When SiHI2 adsorbed on Si-terminated CoSi2(111) precovered with 6.3 I per nm² (1.12 nm² cell) is calculated with rev-vdW-DF2 (remark: this method missed its lab check on clean surfaces), the formation energy (against HI(g), SiH4(g) and H2(g)) is -1.64 eV.

We ran r2SCAN+rVV10//rev-vdW-DF2 on cyclo-CH(O)CHCHCHCH adsorbed on Rh(111) (remark: the same calculation in rev-vdW-DF2 missed its lab check; the slab's lower magnetic state isn't used) and found that its formation energy (against H2O(g), CH4(g) and H2(g)) is 5.28 eV.

We ran rev-vdW-DF2 on atomic Ni adsorbed on Al/Ni-terminated NiAl(110) precovered with 6.4 O per nm² (slab cell with a surface area of 0.94 nm²) (remark: this method missed its lab check on clean surfaces; the search may have missed a lower arrangement of the layer) and found that its formation energy (against Ni(s)) is 1.03 eV and its change in adsorption energy from the clean surface (positive if weaker) is 0.07 eV.

We ran HISS on F_i in a-In-Ga-Zn-O (In:Ga:Zn = 2:3:1) (fluoride site at q = -1, bond lengths F–Zn 1.99 Å and F–In 2.22 Å, EF at the CBM, referenced to ½F2) (remark: a learned potential made the glass; not checked against measurements; one site in one model) and found that its formation energy (charge -1) is -3.71 eV.